Relaxed structures from a DFT study of these cases:
- an O vacancy with 2 N in place of 2 O beside it near the interface of orthorhombic Hf0.5Zr0.5O2(100) on amorphous Al2O3
- an O vacancy near the interface of orthorhombic Hf0.5Zr0.5O2(100) on amorphous Al2O3

They can include metastable forms and reference structures, such as a clean host or a free molecule. Learned potentials proposed many of the starting structures, and made any amorphous part.

A periodic cell (Al54Hf25N2O178Zr25), relaxed in HSE06:
284
Lattice="11.3069 0 0 0.0483 11.343 0 0 0 24.4208" pbc="T T T"
O 7.108 3.96 0.045
O 6.209 1.587 0.095
O 3.612 8.169 0.117
O 7.508 8.684 0.111
O 4.474 10.776 0.093
O 1.386 3.389 0.178
O 4.697 4.488 0.23
O 8.623 6.105 0.173
O 10.066 10.069 0.392
O 8.976 2.18 0.485
O 11.132 6.455 0.526
O 1.799 10.982 0.521
Zr 6.413 11.092 0.926
Zr 4.143 6.377 1.05
Zr 1.913 1.63 1.131
Zr 8.864 4.245 1.144
Zr 11.099 8.313 1.223
Hf 1.074 5.062 1.419
Hf 9.867 0.615 1.544
Hf 5.538 3.034 1.458
Hf 7.549 7.212 1.498
Hf 3.243 9.728 1.459
O 3.777 1.827 1.805
O 8.152 10.961 1.959
O 10.645 4.048 2.075
O 1.531 8.607 2.077
O 5.921 6.197 2.239
O 9.45 7.922 2.419
O 0.413 1.144 2.485
O 2.797 5.646 2.524
O 5.087 10.212 2.457
O 7.304 3.414 2.553
O 6.052 1.219 2.705
O 3.849 8.007 2.743
O 1.624 3.406 2.793
O 8.363 5.671 2.795
O 10.554 10.291 2.872
O 0.386 6.411 3.106
O 7.104 8.551 3.099
O 2.649 10.955 3.109
O 9.398 1.78 3.201
O 4.883 3.957 3.208
Zr 4.349 0.633 3.716
Zr 8.795 9.654 3.701
Zr 11.148 2.891 3.771
Zr 2.113 7.428 3.789
Zr 6.59 5.131 3.854
Hf 7.561 1.842 4.063
Hf 3.077 4.088 4.111
Hf 9.886 6.372 4.071
Hf 5.332 8.65 4.083
Hf 0.806 10.896 4.094
O 3.2 2.03 4.626
O 7.749 11.123 4.629
O 10.024 4.345 4.658
O 5.465 6.619 4.711
O 0.976 8.866 4.663
O 0.165 1.285 5.117
O 2.427 5.831 5.135
O 9.235 8.107 5.089
O 4.704 10.391 5.105
O 6.951 3.536 5.169
O 5.824 1.296 5.373
O 1.33 3.552 5.414
O 8.108 5.834 5.378
O 3.58 8.119 5.401
O 10.403 10.368 5.446
O 8.864 2.038 5.811
O 4.368 4.313 5.832
O 11.144 6.579 5.814
O 6.65 8.867 5.789
O 2.113 11.098 5.821
Zr 1.961 1.786 6.395
Zr 8.764 4.085 6.392
Zr 4.252 6.363 6.413
Zr 11.027 8.633 6.409
Zr 6.525 10.899 6.383
Hf 9.984 0.616 6.714
Hf 5.511 2.881 6.73
Hf 0.983 5.154 6.723
Hf 7.784 7.432 6.708
Hf 3.267 9.702 6.741
O 3.79 1.756 7.292
O 10.591 4.011 7.291
O 6.098 6.285 7.265
O 1.55 8.588 7.322
O 8.329 10.833 7.313
O 0.46 1.122 7.722
O 7.278 3.425 7.737
O 2.755 5.665 7.732
O 9.547 7.952 7.767
O 5.059 10.215 7.769
O 6.152 1.167 8.035
O 8.478 5.683 7.982
O 3.911 7.959 8.044
O 10.661 10.205 8.04
O 1.603 3.404 8.058
O 7.195 8.538 8.438
O 9.413 1.784 8.464
O 4.928 4.006 8.477
O 0.416 6.311 8.466
O 2.701 10.845 8.471
Zr 4.401 0.606 9.03
Zr 11.091 2.888 9.036
Zr 6.69 5.134 8.991
Zr 2.145 7.396 9.036
Zr 8.861 9.715 9.091
Hf 3.114 4.008 9.327
Hf 0.837 10.865 9.285
Hf 7.625 1.829 9.429
Hf 9.913 6.385 9.351
Hf 5.419 8.594 9.405
O 3.205 2.001 9.912
O 5.461 6.532 9.851
O 10.05 4.372 9.957
O 1.039 8.856 9.961
O 7.742 11.16 9.97
O 0.206 1.243 10.29
O 7.095 3.594 10.323
O 2.498 5.734 10.288
O 9.374 8.105 10.435
O 4.77 10.353 10.424
O 8.091 5.899 10.56
O 10.366 10.431 10.625
O 5.745 1.355 10.732
O 3.61 8.064 10.744
O 1.339 3.556 10.752
O 6.838 8.859 10.987
O 8.936 2.029 11.143
O 2.133 11.04 11.126
O 4.415 4.194 11.2
O 11.247 6.611 11.196
Zr 1.88 1.656 11.518
Zr 4.245 6.192 11.536
Zr 8.679 4.155 11.655
Zr 11.124 8.75 11.65
Zr 6.477 10.821 11.744
Hf 0.978 5.134 11.98
Hf 7.932 7.424 11.98
Hf 3.358 9.688 12.025
Hf 10.03 0.622 12.152
Hf 5.348 2.695 12.277
O 5.784 6.947 12.505
O 10.548 4.168 12.608
O 8.479 10.708 12.696
O 3.418 1.965 12.778
O 2.619 6.159 12.841
O 0.412 1.649 12.922
O 1.617 8.515 12.861
O 7.134 3.379 12.955
O 8.34 5.706 13.091
O 9.738 8.053 13.088
N 5.137 9.772 13.098
O 11.14 10.324 13.094
O 6.136 0.937 13.221
O 9.458 1.976 13.842
O 7.503 8.312 13.826
Al 10.992 2.995 13.911
O 1.427 3.939 13.865
Al 5.758 8.131 13.863
O 2.807 10.489 13.888
Al 8.752 9.573 14.078
Al 2.889 2.874 14.221
O 4.379 3.79 14.168
Al 1.947 7.139 14.208
Al 1.182 9.94 14.231
Al 7.934 2.661 14.342
O 0.294 6.338 14.463
Al 10.13 7.33 14.723
Al 6.362 0.284 14.839
Al 7.727 5.614 14.758
O 6.044 5.833 14.869
Al 4.126 9.936 15.015
Al 4.49 5.199 15.223
O 7.779 10.548 15.252
O 8.222 4.037 15.399
Al 0.98 4.916 15.449
O 2.707 5.83 15.395
N 4.88 8.269 15.406
O 1.545 8.447 15.352
O 10.044 9.029 15.369
O 7.004 1.767 15.481
O 2.195 2.105 15.535
O 10.86 3.81 15.583
O 0.694 10.982 15.641
O 8.918 6.556 15.725
O 5.028 11.31 15.81
Al 1.625 0.863 16.541
Al 10.978 9.941 16.605
O 3.097 10.089 16.556
Al 9.425 3.901 16.692
Al 5.944 8.059 16.904
O 4.374 4.878 16.978
Al 2.221 8.686 16.998
Al 8.131 10.246 16.96
Al 7.327 1.967 17.174
O 9.079 2.261 17.33
O 1.127 5.233 17.25
O 7.743 8.572 17.255
Al 2.884 5.681 17.513
O 6.602 6.422 17.481
O 9.742 10.816 17.456
Al 4.307 11.041 17.495
Al 8.488 6.86 17.647
O 7.247 0.27 17.739
O 0.41 1.283 17.797
O 3.044 7.4 17.822
O 0.695 9.181 17.836
O 2.804 0.768 17.883
O 6.433 3.204 17.867
Al 5.889 4.828 17.901
O 5.275 9.412 17.877
O 9.025 5.055 17.976
Al 10.047 1.09 18.312
O 10.275 7.175 18.253
Al 0.149 5.869 18.599
O 5.031 0.269 19.032
Al 1.611 1.105 19.192
O 3.072 5.361 19.331
Al 11.308 8.34 19.306
Al 6.861 0.108 19.452
O 1.16 7.002 19.503
Al 4.981 9.227 19.574
O 5.811 4.914 19.676
O 7.96 6.783 19.729
O 10.187 2.141 19.804
O 1.65 2.86 19.758
O 10.826 4.756 19.807
Al 3.017 7.256 19.779
O 8.813 0.202 19.935
O 4.963 7.491 19.876
O 3.198 9.214 19.851
Al 9.016 5.14 19.96
O 0.502 11.19 20.016
O 9.797 8.901 20.158
O 4.423 2.819 20.342
O 8.085 3.71 20.318
Al 3.036 3.885 20.253
Al 6.269 6.446 20.319
O 6.417 10.005 20.34
O 6.81 1.62 20.363
Al 0.066 3.225 20.433
O 2.719 0.549 20.534
Al 4.395 1.067 20.45
Al 6.247 3.367 20.479
Al 8.589 1.999 20.631
Al 10.236 10.58 20.678
Al 2.027 10.241 20.758
O 0.79 8.947 20.984
Al 8.875 7.684 21.145
O 9.292 5.99 21.584
O 3.003 7.179 21.815
O 4.979 0.284 21.959
O 2.503 4.293 21.951
O 7.722 8.7 22.045
O 0.205 2.768 22.139
O 6.38 6.251 22.069
Al 6.3 10.283 22.094
O 6.211 3.51 22.291
O 8.724 2.063 22.403
Al 0.25 8.104 22.414
O 2.761 10.093 22.429
O 10.248 10.564 22.427
O 0.448 6.348 22.458
O 5.277 8.89 22.563
Al 2.11 5.9 22.653
Al 3.575 8.552 22.806
Al 1.781 2.977 22.926
O 9.849 7.981 22.916
Al 3.624 0.133 23.107
Al 6.568 7.772 23.106
Al 10.043 5.998 23.297
O 2.721 1.597 23.402
Al 7.28 2.494 23.39
Al 10.173 2.468 23.422
Al 6.045 4.976 23.401
Al 8.826 9.57 23.41
O 7.403 10.859 23.383
O 10.026 4.223 23.785
O 0.794 8.934 23.835
Al 0.223 10.671 23.823
O 11.128 1.087 24.231
O 5.922 6.675 24.337
O 2.418 5.826 24.38

A periodic cell (Al54Hf25N2O178Zr25), relaxed in HSE06:
284
Lattice="11.3069 0 0 0.0483 11.343 0 0 0 24.4208" pbc="T T T"
O 6.208 1.587 0.122
O 7.097 3.965 0.096
O 3.61 8.172 0.116
O 7.507 8.677 0.106
O 4.473 10.77 0.104
O 1.372 3.393 0.183
O 4.688 4.487 0.239
O 8.617 6.105 0.171
O 10.058 10.072 0.386
O 8.934 2.181 0.467
O 11.122 6.452 0.525
O 1.797 10.991 0.518
Zr 6.402 11.1 0.951
Zr 1.904 1.639 1.143
Zr 4.138 6.382 1.055
Zr 8.861 4.258 1.155
Zr 11.089 8.314 1.22
Hf 1.068 5.066 1.427
Hf 9.854 0.618 1.547
Hf 5.534 3.041 1.474
Hf 7.54 7.215 1.499
Hf 3.234 9.728 1.46
O 3.77 1.828 1.814
O 8.146 10.959 1.961
O 10.64 4.039 2.076
O 1.525 8.606 2.066
O 5.919 6.188 2.237
O 9.441 7.929 2.417
O 0.402 1.148 2.491
O 2.791 5.648 2.528
O 5.074 10.219 2.471
O 7.301 3.417 2.583
O 6.042 1.223 2.723
O 3.848 8.005 2.725
O 1.617 3.406 2.796
O 8.358 5.675 2.793
O 10.546 10.3 2.857
O 0.374 6.41 3.097
O 7.093 8.554 3.096
O 2.638 10.958 3.11
O 9.383 1.779 3.202
O 4.875 3.959 3.22
Zr 4.335 0.642 3.726
Zr 8.787 9.665 3.698
Zr 11.135 2.899 3.779
Zr 2.105 7.434 3.779
Zr 6.586 5.134 3.861
Hf 7.549 1.854 4.085
Hf 3.067 4.093 4.117
Hf 9.876 6.379 4.069
Hf 5.319 8.66 4.077
Hf 0.791 10.909 4.089
O 3.19 2.032 4.635
O 0.946 8.874 4.635
O 7.72 11.124 4.621
O 10.011 4.352 4.663
O 5.449 6.627 4.701
O 0.149 1.295 5.125
O 2.415 5.838 5.124
O 9.214 8.115 5.082
O 4.69 10.402 5.117
O 6.931 3.55 5.198
O 5.818 1.305 5.401
O 1.317 3.556 5.409
O 8.099 5.842 5.373
O 3.55 8.139 5.354
O 10.375 10.385 5.421
O 8.85 2.051 5.813
O 4.343 4.306 5.843
O 11.132 6.591 5.796
O 6.622 8.872 5.792
O 2.091 11.106 5.822
Zr 1.957 1.798 6.405
Zr 8.742 4.098 6.409
Zr 4.231 6.378 6.393
Zr 11.009 8.647 6.377
Zr 6.519 10.904 6.386
Hf 9.988 0.637 6.709
Hf 0.955 5.157 6.714
Hf 7.762 7.433 6.706
Hf 3.261 9.713 6.719
Hf 5.487 2.889 6.763
O 6.084 6.28 7.247
O 3.779 1.731 7.314
O 10.577 4.006 7.29
O 1.534 8.611 7.276
O 8.326 10.848 7.281
O 0.463 1.127 7.731
O 2.729 5.678 7.705
O 9.533 7.967 7.747
O 7.267 3.426 7.774
O 5.049 10.227 7.794
O 3.909 7.964 7.936
O 1.609 3.405 8.05
O 8.447 5.695 7.98
O 10.663 10.219 7.999
O 6.126 1.178 8.092
O 0.373 6.298 8.437
O 7.182 8.562 8.437
O 9.41 1.796 8.46
O 4.904 4.031 8.484
O 2.703 10.826 8.497
Zr 11.106 2.883 9.035
Zr 6.634 5.182 9.014
Zr 2.112 7.412 8.969
Zr 8.9 9.709 9.027
Zr 4.382 0.588 9.072
Hf 3.086 4.075 9.345
Hf 5.369 8.625 9.345
Hf 0.827 10.836 9.302
Hf 7.622 1.879 9.425
Hf 9.886 6.394 9.358
O 5.42 6.61 9.806
O 0.907 8.815 9.903
O 7.798 11.185 9.909
O 3.281 2.028 9.961
O 10.06 4.359 9.981
O 2.433 5.786 10.237
O 0.194 1.234 10.297
O 7 3.608 10.364
O 9.272 8.128 10.405
O 8.101 5.852 10.533
O 3.488 8.137 10.502
O 4.764 10.356 10.546
O 10.334 10.443 10.609
O 1.338 3.52 10.712
O 5.832 1.344 10.848
O 6.705 8.873 11.033
O 8.917 2.028 11.148
O 2.051 10.975 11.144
O 4.351 4.316 11.184
O 11.114 6.618 11.181
Zr 1.895 1.603 11.498
Zr 4.141 6.437 11.591
Zr 11.033 8.763 11.643
Zr 6.666 10.82 11.615
Zr 8.658 4.125 11.652
Hf 0.856 5.103 11.909
Hf 7.845 7.359 11.961
Hf 5.248 2.881 12.135
Hf 3.306 9.51 12.067
Hf 10.085 0.633 12.171
O 6.006 6.606 12.358
O 10.503 4.113 12.63
O 3.449 1.988 12.737
O 2.414 5.982 12.729
O 8.516 10.726 12.709
O 1.497 8.579 12.753
O 0.462 1.661 12.93
O 7.088 3.173 12.944
O 8.352 5.637 13.109
O 9.649 8.071 13.121
O 11.158 10.371 13.099
N 3.975 7.908 13.162
O 5.806 11.229 13.333
O 7.309 8.355 13.689
O 9.505 1.951 13.877
Al 11.024 2.998 13.948
O 1.409 3.905 13.903
O 2.982 10.438 13.907
Al 2.28 7.232 14.019
Al 5.656 7.627 13.988
O 4.412 3.772 14.132
Al 8.676 9.492 14.064
Al 2.893 2.868 14.193
Al 1.253 9.945 14.19
Al 7.96 2.604 14.34
O 0.333 6.401 14.466
Al 10.174 7.325 14.723
Al 7.73 5.606 14.76
O 5.995 5.946 14.815
Al 6.329 0.039 14.964
Al 4.483 5.134 15.221
O 2.805 5.851 15.329
O 1.73 8.457 15.264
Al 4.079 9.89 15.264
O 7.841 10.447 15.33
O 6.987 1.619 15.356
O 8.141 4.006 15.397
Al 1 5.01 15.388
O 10.081 9.011 15.374
O 2.282 2.053 15.517
N 5.237 8.533 15.482
O 10.844 3.874 15.588
O 0.786 10.96 15.637
O 8.899 6.571 15.706
O 4.973 11.339 15.963
Al 1.662 0.88 16.556
Al 11.016 9.94 16.572
Al 9.402 3.9 16.671
O 3.101 10.02 16.743
O 4.426 4.853 16.971
Al 6.077 8.154 17.018
Al 2.199 8.596 16.992
Al 8.221 10.223 17.028
Al 7.318 1.909 17.074
O 9.076 2.232 17.25
O 1.195 5.248 17.217
O 7.853 8.57 17.409
Al 2.942 5.654 17.522
O 6.64 6.422 17.46
O 9.819 10.831 17.466
Al 4.309 11.045 17.621
O 7.284 0.25 17.743
O 6.467 3.19 17.727
Al 8.523 6.833 17.676
O 0.435 1.32 17.785
O 3.091 7.369 17.828
O 0.676 9.099 17.796
O 2.808 0.777 17.921
Al 5.953 4.808 17.889
O 8.996 5.024 17.969
O 5.338 9.441 18.013
Al 10.07 1.12 18.268
O 10.301 7.106 18.284
Al 0.216 5.838 18.592
O 5.062 0.361 19.068
Al 1.614 1.099 19.209
O 3.104 5.335 19.338
Al 11.317 8.304 19.308
Al 6.863 0.123 19.463
O 1.199 6.986 19.504
O 5.865 4.867 19.659
O 7.976 6.757 19.738
Al 5.014 9.175 19.68
O 10.192 2.133 19.778
O 1.663 2.849 19.779
O 10.851 4.735 19.783
Al 3.043 7.232 19.793
O 4.988 7.437 19.905
O 3.232 9.185 19.907
O 8.809 0.189 19.954
Al 9.044 5.128 19.957
O 0.516 11.172 20.002
O 9.809 8.883 20.151
O 8.115 3.703 20.338
Al 3.045 3.876 20.28
Al 6.299 6.395 20.334
O 6.829 1.629 20.389
O 4.44 2.835 20.413
Al 0.071 3.209 20.43
O 6.413 10.043 20.394
Al 4.398 1.085 20.499
O 2.727 0.539 20.552
Al 8.604 1.982 20.637
Al 6.277 3.358 20.55
Al 10.239 10.569 20.664
Al 2.037 10.227 20.769
O 0.8 8.93 20.979
Al 8.888 7.672 21.148
O 9.322 5.981 21.581
O 3.019 7.164 21.826
O 4.968 0.304 22.006
O 2.497 4.295 21.966
O 7.732 8.682 22.044
O 0.203 2.763 22.138
O 6.395 6.226 22.082
Al 6.284 10.319 22.135
O 6.256 3.5 22.342
O 8.745 2.05 22.406
Al 0.252 8.107 22.418
O 2.754 10.088 22.445
O 10.263 10.555 22.417
O 0.456 6.351 22.464
O 5.279 8.889 22.552
Al 2.112 5.9 22.666
Al 3.577 8.549 22.808
Al 1.774 2.982 22.936
O 9.854 7.976 22.922
Al 3.601 0.132 23.134
Al 6.572 7.766 23.1
Al 10.049 5.998 23.302
O 2.709 1.603 23.416
Al 10.178 2.47 23.421
Al 6.051 4.97 23.43
Al 8.823 9.564 23.409
O 7.409 10.861 23.404
Al 7.338 2.481 23.457
O 10.021 4.221 23.793
O 0.792 8.938 23.84
Al 0.216 10.674 23.823
O 11.114 1.092 24.242
O 5.914 6.679 24.338
O 2.412 5.828 24.392

A periodic cell (Al54Hf25N2O178Zr25, charge -1, net moment 1 μB), relaxed in HSE06:
284
Lattice="11.3069 0 0 0.0483 11.343 0 0 0 24.4208" pbc="T T T"
O 6.213 1.595 0.106
O 7.111 3.968 0.074
O 3.615 8.172 0.112
O 7.523 8.677 0.107
O 4.482 10.773 0.099
O 1.385 3.395 0.181
O 4.699 4.491 0.229
O 8.627 6.104 0.172
O 10.07 10.071 0.389
O 8.957 2.182 0.473
O 11.133 6.456 0.521
O 1.81 10.992 0.51
Zr 6.41 11.111 0.955
Zr 1.914 1.64 1.141
Zr 4.147 6.384 1.056
Zr 8.869 4.253 1.157
Zr 11.099 8.313 1.228
Hf 1.076 5.067 1.427
Hf 9.865 0.618 1.549
Hf 5.542 3.045 1.467
Hf 7.551 7.212 1.503
Hf 3.246 9.729 1.46
O 3.779 1.831 1.801
O 8.155 10.961 1.955
O 10.65 4.042 2.074
O 1.537 8.608 2.066
O 5.93 6.178 2.233
O 9.451 7.925 2.416
O 0.414 1.143 2.486
O 2.801 5.645 2.522
O 5.087 10.217 2.461
O 7.31 3.414 2.567
O 6.052 1.222 2.707
O 3.86 8.002 2.719
O 1.625 3.405 2.791
O 8.369 5.672 2.793
O 10.553 10.296 2.861
O 0.384 6.411 3.092
O 7.104 8.552 3.09
O 2.649 10.956 3.103
O 9.396 1.78 3.198
O 4.884 3.954 3.213
Zr 4.348 0.638 3.727
Zr 8.8 9.655 3.708
Zr 11.15 2.892 3.783
Zr 2.118 7.43 3.784
Zr 6.595 5.13 3.865
Hf 7.562 1.847 4.079
Hf 3.078 4.086 4.118
Hf 9.89 6.368 4.078
Hf 5.333 8.653 4.08
Hf 0.804 10.899 4.096
O 3.196 2.026 4.622
O 0.957 8.864 4.637
O 7.734 11.12 4.613
O 10.024 4.341 4.66
O 5.461 6.622 4.695
O 0.156 1.286 5.117
O 2.423 5.83 5.117
O 9.226 8.103 5.08
O 4.7 10.394 5.101
O 6.944 3.538 5.18
O 3.562 8.128 5.349
O 5.822 1.298 5.374
O 1.328 3.546 5.41
O 8.112 5.829 5.372
O 10.389 10.371 5.428
O 8.857 2.035 5.81
O 4.357 4.301 5.833
O 11.142 6.576 5.8
O 6.641 8.863 5.78
O 2.102 11.098 5.809
Zr 1.959 1.788 6.412
Zr 8.754 4.084 6.415
Zr 4.236 6.37 6.4
Zr 11.015 8.633 6.398
Zr 6.524 10.9 6.386
Hf 9.991 0.621 6.721
Hf 0.969 5.143 6.731
Hf 7.77 7.42 6.711
Hf 3.263 9.699 6.724
Hf 5.497 2.877 6.751
O 6.092 6.259 7.239
O 3.787 1.723 7.29
O 10.588 3.983 7.293
O 1.54 8.592 7.282
O 8.329 10.833 7.284
O 0.467 1.118 7.72
O 7.271 3.413 7.745
O 2.74 5.675 7.696
O 9.54 7.952 7.748
O 5.054 10.212 7.759
O 3.917 7.95 7.934
O 6.147 1.157 8.038
O 8.461 5.676 7.98
O 10.659 10.208 8.014
O 1.625 3.397 8.06
O 0.385 6.281 8.444
O 7.187 8.534 8.423
O 9.414 1.772 8.467
O 4.912 3.986 8.49
O 2.696 10.809 8.472
Zr 4.4 0.575 9.046
Zr 11.126 2.861 9.049
Zr 6.647 5.154 9.016
Zr 2.137 7.378 8.985
Zr 8.879 9.701 9.059
Hf 0.842 10.796 9.309
Hf 7.623 1.838 9.421
Hf 3.12 3.997 9.401
Hf 9.896 6.381 9.368
Hf 5.388 8.589 9.358
O 5.418 6.556 9.807
O 3.214 1.951 9.939
O 0.909 8.781 9.903
O 7.713 11.136 9.922
O 10.089 4.35 9.994
O 2.456 5.732 10.236
O 0.194 1.193 10.281
O 7.076 3.589 10.316
O 9.28 8.111 10.4
O 4.745 10.344 10.443
O 8.103 5.853 10.534
O 3.518 8.085 10.513
O 10.313 10.423 10.622
O 5.768 1.358 10.746
O 1.325 3.473 10.723
O 6.704 8.853 11.01
O 8.903 1.997 11.156
O 4.364 4.185 11.246
O 11.114 6.598 11.189
O 2.059 10.913 11.158
Zr 1.867 1.537 11.514
Zr 4.131 6.35 11.614
Zr 8.639 4.129 11.656
Zr 11.046 8.743 11.656
Zr 6.539 10.852 11.668
Hf 0.821 5.052 11.905
Hf 7.827 7.376 11.951
Hf 3.42 9.488 12.06
Hf 10.028 0.596 12.185
Hf 5.264 2.71 12.268
O 6.001 6.593 12.353
O 10.471 4.086 12.651
O 2.371 5.914 12.738
O 8.454 10.698 12.703
O 3.376 1.946 12.777
O 1.466 8.54 12.796
O 0.409 1.636 12.926
O 7.102 3.264 12.965
O 8.369 5.665 13.115
O 9.621 8.083 13.118
O 11.139 10.357 13.103
N 3.923 7.802 13.178
O 5.952 0.68 13.263
O 7.268 8.358 13.695
O 9.466 1.928 13.916
O 1.367 3.879 13.92
O 2.987 10.405 13.903
Al 10.993 2.966 13.961
Al 2.242 7.21 13.999
Al 5.617 7.605 13.971
Al 8.62 9.499 14.061
Al 2.845 2.852 14.214
O 4.39 3.712 14.192
Al 1.257 9.909 14.164
Al 7.943 2.642 14.364
O 0.297 6.394 14.49
Al 10.142 7.335 14.713
Al 7.72 5.619 14.75
O 5.98 5.919 14.811
Al 6.315 0.247 14.923
Al 4.472 5.111 15.229
O 1.714 8.434 15.279
Al 4.071 9.854 15.251
O 7.751 10.516 15.281
O 8.147 4.043 15.426
Al 0.97 4.996 15.395
O 2.778 5.803 15.362
O 10.012 9.027 15.375
O 6.983 1.747 15.479
O 2.242 2.04 15.541
N 5.187 8.474 15.487
O 10.829 3.855 15.607
O 0.778 10.934 15.62
O 8.874 6.592 15.715
O 4.967 11.328 15.896
Al 1.654 0.837 16.558
Al 10.985 9.944 16.553
Al 9.405 3.918 16.691
O 3.094 10.036 16.732
O 4.429 4.86 16.987
Al 6.067 8.157 17.007
Al 2.182 8.613 16.988
Al 8.179 10.26 16.973
Al 7.33 1.964 17.174
O 1.165 5.25 17.227
O 9.081 2.269 17.319
O 7.836 8.601 17.375
O 9.785 10.853 17.427
Al 2.921 5.665 17.484
O 6.637 6.44 17.476
Al 4.318 11.058 17.591
Al 8.519 6.858 17.658
O 7.273 0.275 17.753
O 0.43 1.281 17.794
O 3.07 7.379 17.823
O 0.656 9.125 17.792
O 2.816 0.783 17.919
O 6.458 3.21 17.873
Al 5.937 4.841 17.922
O 8.996 5.052 17.982
O 5.334 9.46 17.992
Al 10.064 1.108 18.292
O 10.292 7.129 18.283
Al 0.203 5.854 18.595
O 5.061 0.355 19.063
Al 1.618 1.105 19.206
O 3.091 5.349 19.321
Al 11.309 8.323 19.303
Al 6.868 0.121 19.467
O 1.187 7.004 19.505
O 5.843 4.909 19.692
O 7.973 6.782 19.749
Al 5.002 9.202 19.66
O 10.208 2.137 19.798
O 1.666 2.858 19.771
O 10.848 4.747 19.791
Al 3.036 7.24 19.773
O 8.829 0.2 19.938
O 4.983 7.465 19.899
O 3.222 9.199 19.893
Al 9.039 5.145 19.956
O 0.52 11.178 20.013
O 9.807 8.896 20.156
O 8.117 3.712 20.329
Al 3.05 3.888 20.263
Al 6.297 6.434 20.346
O 6.84 1.627 20.393
O 4.441 2.838 20.388
Al 0.08 3.224 20.434
O 6.414 10.042 20.389
Al 4.398 1.09 20.492
Al 6.279 3.367 20.51
O 2.728 0.548 20.553
Al 8.614 1.996 20.637
Al 10.248 10.576 20.674
Al 2.036 10.236 20.769
O 0.797 8.941 20.984
Al 8.892 7.682 21.155
O 9.321 5.987 21.584
O 3.02 7.172 21.821
O 4.974 0.306 21.997
O 2.507 4.3 21.956
O 7.736 8.697 22.048
O 0.213 2.772 22.142
O 6.402 6.248 22.09
Al 6.292 10.318 22.133
O 6.252 3.513 22.316
O 8.748 2.059 22.407
Al 0.259 8.106 22.418
O 2.763 10.091 22.441
O 10.262 10.565 22.424
O 0.461 6.351 22.46
O 5.285 8.895 22.558
Al 2.12 5.904 22.662
Al 3.582 8.551 22.807
Al 1.786 2.987 22.933
O 9.859 7.981 22.916
Al 3.61 0.134 23.131
Al 6.581 7.779 23.113
Al 10.054 5.998 23.304
O 2.721 1.607 23.408
Al 7.323 2.493 23.428
Al 10.185 2.472 23.426
Al 6.057 4.978 23.42
Al 8.831 9.571 23.414
O 7.415 10.865 23.404
O 10.032 4.223 23.792
O 0.799 8.938 23.838
Al 0.227 10.674 23.826
O 11.127 1.092 24.238
O 5.922 6.687 24.343
O 2.421 5.829 24.387
